Compound & Symmetry & Case & Theory & Remark & Result \\
\hline
AuGe2As3 & Cc & - & r2SCAN+rVV10 & - & volume 23 Å³ per atom \\
PrHI$_2$ & R3m, rhombohedral & neutral vacant praseodymium site (VPr) & r²SCAN & 4f moments left out & change in total cell magnetization due to one vacancy 1 μB \\